Simulation summary

Calculations on the N<sub>O</sub> defect in tetragonal Zr<sub>3</sub>Ba<sub>4</sub>O<sub>10</sub> (I4/mmm) (site 4c at 0 0.5 0) with r2SCAN with HSE06 band edges (remark: further charges may be stable) yield a unpaired electrons (charge +3) of 2, a unpaired electrons (charge +2) of 1, a unpaired electrons (charge 0) of 1 and a unpaired electrons (charge -1) of 0.00. With hybrid DFT (HSE06), we obtain for S on Si's site next to a vacancy of Si in diamond cubic Si (Fd-3m) a binding energy (positive if they attract) (Fermi level at the valence band's top) of 1.80 eV, a binding energy (positive if they attract) (Fermi level at mid-gap) of 2.59 eV and a binding energy (positive if they attract) (between neutral defects) of 2.92 eV. With DFT (r2SCAN), we obtain for a (10-10) slab of hexagonal AlInO<sub>3</sub> (P6<sub>3</sub>/mmc) (AlO<sub>2</sub> termination above In<sub>2</sub>O<sub>2</sub>) a filled surface states above valence top of 0.64 eV, an empty surface states below conduction bottom of 0.53 eV and a tensile surface stress averaged over directions of 1.1 N/m. With hybrid DFT (HSE06), we obtain for the N<sub>O</sub>–Vac<sub>O</sub> center in monoclinic ZrO<sub>2</sub> (P2<sub>1</sub>/c) (remark: the host may rearrange around N_O–v_O(+7); N_O–v_O(+7) may not be converged) a net spin moment (charge +7) of 0 μB. Calculations on the N<sub>Ga</sub> defect in orthorhombic AlGaN<sub>2</sub> (Pmc2<sub>1</sub>) (in the growth that favours it most) with r2SCAN with HSE06 band edges yield a formation energy with Fermi level in mid gap of 9.25 eV. With hybrid DFT (HSE06), we obtain for a (001) slab of tetragonal ZnCd<sub>2</sub>MgTe<sub>4</sub> (I-4) (half a plane of CdZn termination above 2 Te, from the bulk band edges) an ionization potential of 6.08 eV. Calculations on interstitial W in Zn3WN4 (Pmn21) with r2SCAN with HSE06 band edges yield an emission width at 300 K (hole capture at charge +1) of 0.40 eV. With DFT (r2SCAN), we obtain for the (010) surface of Ca4PNSe (Cmcm) (ending in Ca over Ca and PSe) an outer atoms move out from slab middle (Ca) of -0.15 Å. With DFT (r2SCAN), we obtain for a (001) slab of Cr3S4-type Ti<sub>2</sub>FeS<sub>4</sub> (S termination above Ti) a moment within spheres of topmost atoms (Ti) of 0.20 μB and a moment within spheres of topmost atoms (Fe) of 3.06 μB. With DFT (r2SCAN), we obtain for the (110) surface of GaTa4Se8 (F-43m) (ending in 2 Se over Ta) a tensile surface stress averaged over directions of 0.2 N/m. Calculations on a (01-12) slab of rhombohedral Ni<sub>3</sub>Ca (R-3m) (3 Ni termination above Ca) with DFT (r2SCAN) yield a tensile surface stress averaged over directions of 1.7 N/m. With r2SCAN+rVV10, we obtain for a (001) slab of monoclinic Sn<sub>5</sub>Ti<sub>3</sub>S<sub>12</sub> (Pm) (S termination above Sn, from the bulk band edges) an electron affinity of 4.98 eV. Calculations on a (010) slab of orthorhombic W<sub>3</sub>Sc<sub>2</sub>O<sub>12</sub> (Pbcn) (4 O termination above W and 2 W) with DFT (r2SCAN) yield a filled surface states above valence top of 2.22 eV and a tensile surface stress averaged over directions of 0.0 N/m. With hybrid DFT (HSE06), we obtain for Mg on Y's site in monoclinic Y2O3 (C2/m) (site 4i at 0.47 0 0.19) (remark: further charges may be stable) a transition level above valence band (+1/-1) of 0.68 eV and a transition level below conduction band (+1/-1) of 4.93 eV. With hybrid DFT (HSE06), we obtain for a (10-10) slab of rhombohedral NbTaLi<sub>2</sub>O<sub>6</sub> (R3) (2 O termination above Li<sub>2</sub>TaNbO<sub>2</sub>, from the bulk band edges) an electron affinity of 3.13 eV. With r2SCAN+rVV10 with HSE06 band edges, we obtain for the Se<sub>Zn</sub> defect in orthorhombic ZnHgSe<sub>2</sub> (Pna2<sub>1</sub>) a unpaired electrons (charge +2) of 0.00, a unpaired electrons (charge +1) of 1 and a unpaired electrons (charge 0) of 0.00. With hybrid DFT (HSE06), we obtain for the Vac<sub>B</sub> defect in rhombohedral Al<sub>4</sub>B<sub>6</sub>O<sub>15</sub> (R3) (site 9b at 0.18 0.04 0.31) a transition level above valence band (-1/-2) of 3.61 eV, a transition level below conduction band (-1/-2) of 4.15 eV, a transition level above valence band (-2/-3) of 4.46 eV and a transition level below conduction band (-2/-3) of 3.30 eV. Calculations on Ge vacancy in Sr2GeO4 (Fddd) with r2SCAN with HSE06 band edges (remark: further charges may be stable) yield a zero phonon line (electron capture at charge +1) of 2.93 eV, a relaxation energy (electron capture at charge +1) of 1.35 eV, a mean phonon energy (electron capture at charge +1) of 75 meV, a lower bound on the Huang Rhys factor (electron capture at charge +1) of 18.0, a classical barrier to nonradiative capture (electron capture at charge +1) of 0.47 eV and an emission peak if radiative (electron capture at charge +1) of 1.58 eV. Calculations on the Co<sub>Al</sub> defect in monoclinic Al<sub>2</sub>Ag<sub>2</sub>Se<sub>3</sub>S (C2) (in the growth that favours it most) with r2SCAN with HSE06 band edges (remark: further charges may be stable) yield a formation energy with Fermi level in mid gap of 0.35 eV. With DFT (r2SCAN), we obtain for a (010) slab of monoclinic CeSrI<sub>4</sub> (C2/c) (2 I termination above Sr) an outer atoms move out from slab middle (I) of -0.03 Å. Calculations on the (110) surface of Cd3BeS4 (I-42m) (ending in S over 2 Cd, from the bulk band edges) with DFT (r2SCAN) yield an ionization potential of 6.27 eV. Calculations on a (100) slab of Al (Al termination above Al) with DFT (r2SCAN) yield a tensile surface stress averaged over directions of 0.8 N/m. Calculations on the (10-1) surface of CaTa2O6 (C2/m) (ending in O over O and TaO, from the bulk band edges) with DFT (r2SCAN) yield an ionization potential of 7.52 eV. With r2SCAN+rVV10, we obtain for a (0001) slab of hexagonal Ba<sub>3</sub>PN (P6<sub>3</sub>/mmc) (half a plane of N termination above Ba<sub>3</sub>P) a tensile surface stress averaged over directions of -0.3 N/m. Calculations on the Ba<sub>Hf</sub>–Sc<sub>Hf</sub> center in baddeleyite-type HfO<sub>2</sub> with hybrid DFT (HSE06) (remark: the host may rearrange around Ba_Hf–Sc_Hf(0); the host may rearrange around Ba_Hf(+1); a lower state of Ba_Hf(+1) may be missing; the host may rearrange around Sc_Hf(+1)) yield a binding energy (positive if they attract) (Fermi level at the host's own trapped hole's level) of 0.37 eV. With r2SCAN+rVV10 with HSE06 band edges, we obtain for the O<sub>P</sub> defect in rhombohedral BeK<sub>4</sub>P<sub>2</sub> (R-3m) (in the growth that favours it most) a formation energy with Fermi level at valence band top (charge +1) of 0.24 eV, a formation energy with Fermi level at valence band top (charge 0) of 1.76 eV and a formation energy with Fermi level at valence band top (charge -1) of 3.95 eV. Calculations on a (10-10) slab of trigonal Ge<sub>3</sub>TeSe<sub>2</sub> (P3m1) (half a plane of GeSe termination above GeSe, from the bulk band edges) with hybrid DFT (HSE06) yield an electron affinity of 4.06 eV. With r2SCAN with HSE06 band edges, we obtain for Bi vacancy in Ti2Ir2BiAs (Pm) (site 1a at 0.49 0 0.01, in the growth that favours it most) a formation energy with Fermi level in mid gap of 3.81 eV. With r2SCAN+rVV10 with HSE06 band edges, we obtain for Br on S's site in Rb2S2 (P-62m) (site 4h at 1/3 2/3 0.18) a zero phonon line (electron capture at charge 0) of 1.51 eV, a relaxation energy (electron capture at charge 0) of 0.82 eV, a mean phonon energy (electron capture at charge 0) of 21 meV, a lower bound on the Huang Rhys factor (electron capture at charge 0) of 38.2, a classical barrier to nonradiative capture (electron capture at charge 0) of 0.15 eV and an emission peak if radiative (electron capture at charge 0) of 0.70 eV. Calculations on a (001) slab of orthorhombic PtTiSi (Pnma) (Ti termination above Si) with DFT (r2SCAN) yield a surface energy of 2.45 J/m². With hybrid DFT (HSE06), we obtain for the Sb<sub>Te</sub> defect in orthorhombic AlAuTe<sub>2</sub> (Ibam) a transition level above valence band (+1/0) of 0.04 eV, a transition level below conduction band (+1/0) of 1.37 eV, a transition level above valence band (0/-1) of 0.07 eV and a transition level below conduction band (0/-1) of 1.33 eV. Calculations on a (100) slab of tetragonal Zr<sub>6</sub>CON (P4<sub>2</sub>nm) (3 Zr termination above CON) with DFT (r2SCAN) yield a work function of 3.34 eV.